Simulation summary

trigonal Se in P3_121, no. 152 / the RPA on formation and cohesion (on r2SCAN's orbitals) / RPA atomization energy per atom 2.37 eV atom⁻¹ / compound formation energy from RPA total energies 0.00 eV atom⁻¹; vs observed: cohesive energy 227.2 kJ/mol (sublimation enthalpy at 298 K); Se (amorphous, vitreous): formation enthalpy 5 kJ/mol, or 0.0518 eV/atom (298 K, relative to gray Se)
NiP4 in P2_1/c, no. 14 / the RPA on formation and cohesion (on r2SCAN's orbitals) / RPA atomization energy per atom 3.72 eV atom⁻¹ / compound formation energy from RPA total energies -0.20 eV atom⁻¹
Nb2GeC MAX phase in P6_3/mmc, no. 194 / the RPA on formation and cohesion (on r2SCAN's orbitals) / RPA atomization energy per atom 6.84 eV atom⁻¹ / compound formation energy from RPA total energies -0.62 eV atom⁻¹
Sr2CaAsN in Imma, no. 74 / the RPA on formation and cohesion (on r2SCAN's orbitals) / RPA atomization energy per atom 3.53 eV atom⁻¹ / compound formation energy from RPA total energies -1.09 eV atom⁻¹
NiCuAl in Cmcm, no. 63 / the RPA on formation and cohesion (on r2SCAN's orbitals) / RPA atomization energy per atom 3.96 eV atom⁻¹ / compound formation energy from RPA total energies -0.38 eV atom⁻¹
Sc3IrC4 in C2/m / the RPA on formation and cohesion (on r2SCAN's orbitals) / RPA atomization energy per atom 6.53 eV atom⁻¹ / compound formation energy from RPA total energies -0.599 eV atom⁻¹
scheelite-type CaMoO4 in I41/a / the RPA on formation and cohesion (on r2SCAN's orbitals) / RPA atomization energy per atom 5.58 eV atom⁻¹ / compound formation energy from RPA total energies -2.63 eV atom⁻¹; vs observed: formation enthalpy -1541.4 kJ/mol (single crystal, 298 K)
C1b MnPtSb / the RPA on formation and cohesion (on r2SCAN's orbitals) / RPA atomization energy per atom 4.14 eV atom⁻¹
Mg3HfCu8 in P3m1, no. 156 / the RPA on formation and cohesion (on r2SCAN's orbitals) / RPA atomization energy per atom 3.17 eV atom⁻¹ / compound formation energy from RPA total energies -0.13 eV atom⁻¹
Cu3Au-type Pt3In / the RPA on formation and cohesion (on r2SCAN's orbitals) / RPA atomization energy per atom 5.25 eV atom⁻¹
YZnAl in P63/mmc / the RPA on formation and cohesion (on r2SCAN's orbitals) / RPA atomization energy per atom 3.39 eV atom⁻¹ / compound formation energy from RPA total energies -0.526 eV atom⁻¹
SrCu3Ga2 in Cmcm, no. 63 / the RPA on formation and cohesion (on r2SCAN's orbitals) / RPA atomization energy per atom 3.05 eV atom⁻¹ / compound formation energy from RPA total energies -0.26 eV atom⁻¹